{"compound": "otherwise clean Si(001)-2×1 with one Ge atom in the nearest top site of the same kind that isn't bonded to the site", "system": "reaction PH2* → PH* + H* (decomposition of an adsorbed fragment; the group's H moves to a surface Si atom that is two bonds from its site, and its P atom bonds to a surface Ge atom that is two bonds from its site) at the two atoms of one dimer (Si-PH2 and Si-H), 2.36 nm² surface cell", "method": "RPBE//r2SCAN+rVV10", "remark": "r2SCAN+rVV10 missed its lab check on barriers; a bare dimer is flat rather than buckled in some state; a spin crossing wasn't calculated", "barrier height [eV]": 1.01}
{"compound": "β-Si3N4(0001) (NH2: 6.0 nm⁻², NH: 6.0 nm⁻²)", "system": "etch step (*N)2(*NH)SiBr + H2O(g) → (*N)2SiBr(OH)···*NH2 (H2O adding across the Si-N back bond (to *NH)), 1.50 nm² surface cell", "method": "r2SCAN+rVV10", "remark": "this method missed its lab check on barriers; a lower path may exist", "activation energy from the adsorbed state [eV]": 2.05, "E_TS (relative to separated reactants) [eV]": 1.50}
{"compound": "Si(111) terminated with one H per outermost Si atom", "system": "etch step (*Si)SiBr3 + Br(g) → *Si• + SiBr4(g) (Br• breaking the last Si-Si back bond), 1.15 nm² surface cell", "method": "r2SCAN+rVV10", "remark": "this method missed its lab check on barriers; a barrierless path may exist; its electronic state is in doubt; semilocal DFT tends to lower or remove radicals' barriers", "activation energy from the adsorbed state [eV]": 0.39, "activation energy of the reverse reaction, measured from the adsorbed products [eV]": 1.35, "effective barrier including desorption, defined as the largest rise from any state to a later state [eV]": 0.39}
{"compound": "monoclinic HfO2(-111) with hydroxyl coverages of 2.3 OH/nm² (terminal) and 2.3 OH/nm² (bridging)", "system": "reaction O-H* + Zr(NMe2)4 → O-Zr(NMe2)3* + HNMe2 (first ligand exchange), 1.31 nm² surface cell", "method": "RPBE//r2SCAN+rVV10", "remark": "r2SCAN+rVV10 missed its lab check on barriers", "activation energy from the adsorbed state [eV]": 0.05, "TS energy vs. separated reactants [eV]": 0.89, "reverse reaction barrier relative to the adsorbed product state [eV]": 0.49}